Calculated properties

Within r2SCAN meta-GGA, interstitial H near the GeO$_2$/Ge(001) interface (5.0 Å into the amorphous GeO2 from interface 1, bonded to 1 O at charge +1, bonded to 1 O at charge -1, Fermi level at the VBM of Ge, against H2 molecules) (remark: one site in one model; the H stays a proton, with its electrons on the stack's own atoms; not converged with the cell's size; not checked against measurements) is found to have a formation energy (charge 0) of 0.36 eV. Sc on Al's site next to interstitial H in wurtzite AlN in P63mc (charge -1) was studied in r2SCAN meta-GGA (remark: such values missed their lab check), where its initial-state N 1s binding-energy shift from the perfect crystal (mean over 2 atoms 2.0 Å from the defect's centre, the lower in value of 2 sorts there) equals -1.08 eV, its initial-state N 1s binding-energy shift from the perfect crystal (one atom 2.0 Å from the defect's centre, the higher in value of 2 sorts there) equals -0.76 eV, its initial-state N 1s binding-energy shift from the perfect crystal (one atom 2.9 Å from the defect's centre, the lower in value of 2 sorts there) equals -0.88 eV, its initial-state N 1s binding-energy shift from the perfect crystal (mean over 2 atoms 2.9 Å from the defect's centre, the higher in value of 2 sorts there) equals -0.60 eV, its initial-state N 1s binding-energy shift from the perfect crystal (one atom 3.0 Å from the defect's centre) equals -0.85 eV and its initial-state N 1s binding-energy shift from the perfect crystal (one atom 3.5 Å from the defect's centre) equals -0.16 eV. Within r2SCAN meta-GGA, a Ti atom occupying a Nb lattice site (TiNb) in hexagonal niobium diboride in P6/mmm is found to have a Bader charge of Ti of 1.52 e, a magnetic moment of Ti of 0 μB, a relaxation volume of -2.0 Å³, a shortest Ti-B distance of 2.42 Å and a shortest Ti-Nb distance of 3.10 Å. Tc on Zr's site in monoclinic ZrO2 in P21/c (net spin 0 μB at charge +3 and 1 μB at charge +2) was studied in HISS (remark: such values missed their lab check), where its vertical emission energy if radiative (electron capture at charge +3) equals 4.34 eV. A C atom (bonded to 2 H, N and C; C-N 1.47 Å, C-C 1.52 Å; one of 3 alike) of intact adsorbed Zr(NEtMe)4 on bare Ir(111) slab (adsorption density 0.63 nm⁻²) was studied in r2SCAN ΔSCF on r2SCAN+rVV10 geometries (remark: its lab check passed, but had no case like this), where its core-level C 1s binding energy (from the Fermi level, calibrated to one measured line) equals 284.64 eV. Within r2SCAN meta-GGA, an extra Rh atom in organosilicate glass (SiCOH) with CH2 as a quarter of its bridges (charge 0, mean over cells' lowest sites) (remark: the glass is a bond-switching model) is found to have a Bader charge of Rh of -0.01 e and a net spin moment of 1 μB. Within r2SCAN molecular dynamics, one impact of a neutral 5 eV H atom on clean MgO(100) surface (polar angle 0°, impact parameter 1.09 Å relative to the outermost O and 1.11 Å relative to the outermost Mg, 0 K, depth referenced to the highest host atom (negative above)) (remark: one trajectory, not a mean) is found to have a distance from the projectile to its nearest atom (at 11.9 fs) of 0.81 Å, a distance from the projectile to its nearest atom (at 15.4 fs) of 1.34 Å, a distance from the projectile to its nearest atom (at 55.2 fs) of 0.90 Å, a distance from the projectile to its nearest atom (at 106.2 fs) of 0.92 Å, a distance from the projectile to its nearest atom (at 156.6 fs) of 0.89 Å and a distance from the projectile to its nearest atom (at 217.4 fs) of 0.89 Å. Within rev-vdW-DF2, cleavage of Si$_2$H$_6$* into SiH$_3$SiH$_2$* + H* on a Mo$_3$Si(110) slab terminated by Si and pre-covered by 3.7 N(CH$_3$)$_2$ per nm² (surface cell area 1.35 nm²) (remark: this method missed its lab check on clean surfaces' barriers; the saddle has no imaginary mode on a rigid slab; the layer rearranges into a higher form than its reference, and a lower one may exist; the search may have missed a lower arrangement of the layer) is found to have an energy of the transition state relative to the gas-phase reactant of -1.27 eV and an energy of the transition state less that on the clean surface, both relative to the gas of 0.12 eV. Within r2SCAN on HSE06 geometries, Mo on Sn's site in rutile SnO2 in P42/mnm (charge 0, spin 1, about C2h symmetry, nucleus: Sn with 6 O at 2.06 to 2.09 Å, 3.72 Å from the atom with the most spin, mean of 4 alike) (remark: the isotropic part lacks core polarization) is found to have an isotropic ¹¹⁹Sn hyperfine coupling a of -154 MHz and an axial ¹¹⁹Sn hyperfine coupling b (A∥ = a + 2b) of -3.61 MHz. an orthorhombic (Pca2_1) Hf$_{0.5}$Zr$_{0.5}$O$_2$(001) ferroelectric capacitor with Mo(110) electrodes at zero bias (8 cation planes thick, ordered alloy, bcc Mo strained to fit the film, abrupt single-domain model, polarization counted from cubic fluorite, with Nb in place of all the outermost cations and 1/2 O added for each outermost cation at its top interface, at the top electrode) was studied in TASK on r2SCAN+rVV10 geometries (remark: the same calculation in r2SCAN+rVV10 missed its lab check; includes any change in the interface's bonding), where its change in the electron barrier on polarization switching (pointing away from the electrode minus toward it) equals 0.35 eV. Within HSE06-D3(BJ)//r2SCAN+rVV10, the etch step Cl(g) → Cl (on the site's own Ge), with none of the surface's bonds parted, though Ge-Ge is stretched to 3.0 Å (the first reaction of Cl• near the Ge-Si dimer bond of (*Ge)2(*SiCl)GeCl) on Si0.5Ge0.5(100)-(2×1), with one Cl on each dimer atom (at a site where one Ge atom starts bonded to Cl at 2.16, Ge at 2.44, Ge at 2.45, Si at 2.47 Å, 1.22 nm² cell) (remark: this method missed its lab check on barriers; another bond may react more easily; its electronic state is in doubt; one random arrangement of the alloy; semilocal DFT tends to lower or remove radicals' barriers; the etchant has already bound at the start; the saddle may be that of another motion; without the halogen atom's spin-orbit coupling) is found to have a transition-state energy (relative to the separated reactants) of -0.95 eV. A Nb atom occupying an Al lattice site (NbAl) in monoclinic ordered Sc$_{0.125}$Al$_{0.875}$N in Cm (ordered compound, not a random alloy, Wyckoff site 2a, 4 × N at d$_{avg}$ = 1.91 Å) was studied in r2SCAN meta-GGA (remark: the spin is unsure), where its local moment on the Nb atom (charge 0, in its PAW sphere) equals 1.24 μB and its local moment on the Nb atom (charge -1, in its PAW sphere) equals 0.57 μB. Within r2SCAN ΔSCF, the C-La pair (CO–LaHf) in ordered Hf$_{0.5}$Zr$_{0.5}$O$_2$ in Pc (polar orthorhombic phase, Hf and Zr in alternate (001) planes, charge +1, on the O site with 2 Hf at 2.12 to 2.24 Å and 2 Zr at 2.15 to 2.26 Å, atom: O with 1 C at 1.50 Å, 2 Zr at 2.18 to 2.32 Å and 2 Hf at 2.30 to 2.76 Å, 1.5 Å from the defect) (remark: such values missed their lab check) is found to have a core-level O 1s binding-energy shift (relative to the same site in the perfect crystal) of 1.67 eV, a core-level O 1s binding-energy shift (relative to the mean over O's sites in the perfect crystal) of 1.89 eV, an initial-state part of the O 1s shift (relative to the same site in the perfect crystal) of 1.76 eV and a final-state (screening) part of the O 1s shift (relative to the same site in the perfect crystal) of -0.09 eV. the HfSi(210) surface reaction CH$_3$NH* → CH$_2$NH* + H* (Si-terminated slab, cell edges b < c < a) was studied in rev-vdW-DF2, where its C-H distance in the transition state (breaking bond) equals 1.74 Å, its magnitude of the transition state's imaginary frequency (rigid slab) equals 652 cm-1, its net Bader charge on the adsorbate in the transition state equals -0.70 e and its zero-point correction to the forward barrier equals -0.20 eV. Within r2SCAN meta-GGA, Bi on C's site at the intrinsic stacking fault on (111) in cubic carbon in Fd$\bar{3}$m (0 charge state, its own carrier present, heavy-doping regime) is found to have a magnetic moment of Bi (on the site nearest the fault plane) of 0.15 μB and a magnetic moment of Bi (far from the fault) of 0.14 μB. Ti on Si's site at the C core of the 90° Shockley partial in cubic silicon carbide in F$\bar{4}$3m (Burgers vector 1/6⟨112⟩, line along ⟨110⟩, glide plane (111), core structure: glide set, with the double-period reconstruction, one defect per 12.3 Å of line) was studied in r2SCAN meta-GGA (remark: this method missed its lab check in Si), where its binding energy to the dislocation (positive if they attract, Fermi level 0.52 eV above the valence band) equals 0.83 eV and its binding energy to the dislocation (positive if they attract, Fermi level 1.72 eV above the valence band) equals 0.84 eV. cubic barium fluoride in Fm$\bar{3}$m (CaF2 prototype, tensile axis ∥ [110], all other σ$_{ij}$ = 0) was studied in r2SCAN meta-GGA (remark: past the first instability in r2SCAN), where its volume change (at 32.5% tensile strain) equals 20.4 %. An O atom (in C10H28GeO2SbSi2; bonded to C and Ge; accepting an H bond from O; one of 2 alike) of the adsorbed product of the step O-Ge(OEt)3* + Sb(SiMe3)3 → O-Ge(OEt)2(Sb(SiMe3)2)* + SiMe3(OEt) (earlier: Ge(OEt)4 binds at O-H and loses OEt as EtOH) on α-cristobalite SiO$_2$(101) with 4.9 Q³ silanols/nm² (adsorption density 0.61 nm⁻²) was studied in r2SCAN ΔSCF on r2SCAN+rVV10 geometries (remark: not checked against measurements; the product may have lower forms), where its initial-state part of the O 1s shift (relative to O bonded to C and Ge in gaseous Ge(OEt)4) equals 1.03 eV. Within rev-vdW-DF2, Al(C2H5)2(acac) adsorbed on Al/Cu-terminated θ-CuAl2(101) (acac: acetylacetonate) (remark: this method missed its lab check) is found to have an adsorption energy (negative if bound) of -1.23 eV and a formation energy (against Al(s), CH4(g), H2O(g) and H2(g)) of 5.00 eV. Within r2SCAN meta-GGA, the Hf-H pair (Hf$_{\mathrm{Ge}}$–H$_{\mathrm{i}}$) in alpha-quartz germanium dioxide (lowest-energy configuration for each charge state) (remark: not checked against measurements) is found to have a relaxation volume (charge +1, Fermi level at the valence band top) of 13.0 Å³, a relaxation volume (charge +1, Fermi level at the conduction band bottom) of 19.7 Å³, a slope of the formation energy with tensile biaxial strain in the (001) plane (charge +1, Fermi level at the valence band top) of -41 meV/%, a slope of the formation energy with tensile strain under uniaxial stress along [100] (charge +1, Fermi level at the valence band top, minimum over orientations) of -43 meV/% and a slope of the formation energy with tensile strain under uniaxial stress along [100] (charge +1, Fermi level at the valence band top, maximum over orientations) of 13 meV/%. The reaction N-H* + ZnEt2 → N-ZnEt* + C2H6 (first ligand exchange) on TiN(111) capped by a complete NH layer occupying the next N layer's sites (0.93 nm² surface cell) was studied in transition-state theory on rev-vdW-DF2//r2SCAN+rVV10 (remark: r2SCAN+rVV10 missed its lab check on barriers), where its log10 of the rate constant of crossing the barrier in s⁻¹ (from the adsorbed state, 100 °C) equals 2.9, its log10 of the rate constant of crossing the barrier in s⁻¹ (from the adsorbed state, 200 °C) equals 4.9, its log10 of the rate constant of crossing the barrier in s⁻¹ (from the adsorbed state, 300 °C) equals 6.1 and its log10 of the rate constant of crossing the barrier in s⁻¹ (from the adsorbed state, 400 °C) equals 7.0. An O atom (bonded to 2 Ga and 1 Zn; 2.50 Å from the defect) at an O vacancy (charge +2; the missing O was bonded to 3 Ga; nearest metals Ga at 2.3 Å, Ga at 2.3 Å, Ga at 2.9 Å, Ga at 3.0 Å and Zn at 3.3 Å) in amorphous Ga-Zn oxide (Ga:Zn = 5:1) was studied in r2SCAN meta-GGA (remark: such values missed their lab check; a learned potential made the glass; includes a lasting rearrangement of the glass), where its quadrupole coupling C_Q of ¹⁷O equals 6.87 MHz and its field-gradient asymmetry η equals 0.56. A Co atom occupying an Al lattice site (CoAl) in cubic ordered Ga$_{0.25}$Al$_{0.75}$P in P$\bar{4}$3m (atomically ordered alloy) was studied in r2SCAN meta-GGA (remark: this charge state isn't settled), where its distance from the Co atom to its nearest neighbour, P (charge 0) equals 2.25 Å and its displacement of the Co atom from the lattice site (charge 0) equals 0.00 Å. A Ga atom (bonded to 4 N at 1.92 to 2.10 Å; 4.6 Å from the defect's centre; 1.5 Å into the GaN from the interface at the Ga face (0001) of GaN) at a Ga vacancy (charge -3; 6.1 Å into the GaN from the interface at the Ga face (0001) of GaN) in a stack of Al$_2$O$_3$ layer on the (0001) surface of GaN was studied in r2SCAN ΔSCF on HSE06 geometries (remark: atoms' shifts narrowly missed their lab check; one small model of the interface; the glass has partly ordered), where its core-level Ga 2p binding-energy shift (relative to the same atom without the defect) equals -1.19 eV.